Computed values

* Sc4Cu4Al4In3Sn in Immm: r²SCAN E_f -0.33 eV atom⁻¹